We ran PET-OMat-S+D3(BJ) (machine-learned potential) on Ga4AlBN6 (R3) (remark: without LO-TO splitting) and found that its highest optical phonon frequency at Γ is 791 cm^-1. We ran evGW0+BSE on caesium hexafluorosilicate (Fm-3m, No. 225) (biaxial ε∥ = +2%, (111) plane) and found that its binding energy of the first direct exciton is 1.704 eV and its 589 nm refractive index with excitonic contributions included is 1.399. Measurements on unstrained Cs2SiF6 (Fm-3m) find a refractive index of 1.3847 (at 589 nm).